Q: What does r2SCAN give for Sc2PdSi3 in Fmmm, #69?
A: The ρλ product along the least favorable axis is 21.5 ×10⁻¹⁶ Ω m².

Task: estimate the r2SCAN result for ScPd in Cmcm, #63.
Answer: ρλ product along the least favorable axis 22.7 ×10⁻¹⁶ Ω m²

Task: estimate the r2SCAN result for Fe4Pd5Pt2 in C2/m.
Answer: ρλ product along the least favorable axis 16.1 ×10⁻¹⁶ Ω m² and current spin polarization 58 %

Task: estimate the r2SCAN result for LaYRh4Ge4 in P4/mmm, #123.
Answer: ρλ product along the least favorable axis 20.6 ×10⁻¹⁶ Ω m²

Q: What does r2SCAN give for ScHfAl in I4mm, #107?
A: The ρλ product along the least favorable axis is 23.2 ×10⁻¹⁶ Ω m².

Task: estimate the r2SCAN result for CrRh5As in P4/mmm.
Answer: ρλ product along the least favorable axis 15.5 ×10⁻¹⁶ Ω m²

Task: estimate the r2SCAN result for Au5Bi2 in C2/m, #12.
Answer: ρλ product along the least favorable axis 29.1 ×10⁻¹⁶ Ω m²

Task: estimate the r2SCAN result for Ti3Ni5 in P4/mmm.
Answer: ρλ product along the least favorable axis 36.4 ×10⁻¹⁶ Ω m²

Task: estimate the r2SCAN result for Sc5Zr5As6 in Amm2, #38.
Answer: ρλ product along the least favorable axis 32.1 ×10⁻¹⁶ Ω m²

Q: What does r2SCAN give for RhPtIn2 in P4/mmm, #123?
A: The ρλ product along the least favorable axis is 29.6 ×10⁻¹⁶ Ω m².

Q: What does r2SCAN give for Ti3MoGa2C2 in P3m1, #156?
A: The ρλ product along the least favorable axis is 82.8 ×10⁻¹⁶ Ω m².

Task: estimate the r2SCAN result for YMg6Ni6 in Immm.
Answer: ρλ product along the least favorable axis 21.9 ×10⁻¹⁶ Ω m²